Calculated properties

| formula | symmetry | case | functional | result |
|---|---|---|---|---|
| LiGa$_{2}$Ge | Fm-3m, cubic | - | DFT (PBEsol) | electronic density of states near the Fermi level (within about 0.2 eV) 0.589 states/eV per atom |
| ScNi | Pm-3m, cubic | at a pressure of 12 GPa | LDA (VWN) | computed electronic band gap 0.00 eV |